We ran r²SCAN+rVV10 on Na3Sr3Bi2P (P-62m) and found that its mean Na Bader volume is 10.6 Å³, its mean Sr Bader volume is 22.9 Å³, its mean Bi Bader volume is 60.8 Å³ and its mean P Bader volume is 52.2 Å³.